{"compound": "Al2GaSb3", "space_group": "No. 156", "system": "(11-20) slab, 10.9-Å-thick slab", "method": "r²SCAN+rVV10", "remark": "doubtful: it includes the strain energy of another functional's geometry", "surface energy per unit area [J m-2]": 0.74}
{"compound": "CSi7", "space_group": "No. 38", "system": "neutral Si on the C site, supercell of 32 atoms, under carbon-rich conditions", "method": "DFT-LDA", "remark": "doubtful: it includes the strain energy of another functional's geometry", "energy of formation [eV]": -2.70}
{"compound": "BaCu2O5Y", "space_group": "No. 123", "system": "Co-for-Cu substitution, 1/8 substitution", "method": "SCAN", "remark": "doubtful: it includes the strain energy of another functional's geometry", "substitution energy [eV]": -2.31}
{"compound": "Cd2Pb3Te5", "space_group": "No. 12", "system": "(100) slab, 12.8-Å-thick slab", "method": "PET-OMAD-S (machine-learned potential)", "surface energy per unit area [J m-2]": 0.35}
{"compound": "AsIn3NSb", "space_group": "No. 156", "system": "Si-for-As substitution, 1/4 substitution", "method": "GGA-PBE", "remark": "doubtful", "D(E) averaged from about 0.4 eV below to about 0.4 eV above EF [states/eV per atom]": 0.254}
{"compound": "LiH", "space_group": "Fm-3m", "system": "(001) surface, 16.1 Å film", "method": "rSCAN", "E_vac − E_VBM [eV]": 4.35}
{"compound": "ScGaO3", "space_group": "Pnma", "system": "(001) surface, 5.0 Å film", "method": "r2SCAN meta-GGA", "⟨dNN⟩ [Å]": 1.934, "distance between the top and bottom atomic planes of the slab [Å]": 4.004, "shortest nearest-neighbor distance [Å]": 1.873}
{"compound": "AuIn", "space_group": "No. 6", "method": "r2SCAN meta-GGA", "D(E) averaged from about 0.4 eV below to about 0.4 eV above EF [states/eV per atom]": 0.311}